Calculated properties

Compound & Space group & Theory & n-type DOS effective mass [m_e] & Conduction band effective density of states N$_c$ at 300 K [per cm³] & Splitting between the lowest and second-lowest conduction bands [eV] & Hole eff. mass [m_e] & Hole density-of-states effective mass [m_e] & Effective density of states for holes at T = 300 K [per cm³] \\
\hline
Ca$_4$Sb$_2$S & I-42d & r2SCAN+rVV10 & 1.6 & 4.9e+19 & 0.17 & 0.52 & 0.91 & 2.2e+19 \\
K$_2$CaHfSe$_4$ & P2/m & r2SCAN+rVV10 & 1.2 & 3.4e+19 & 1.31 & 0.55 & 0.78 & 1.7e+19 \\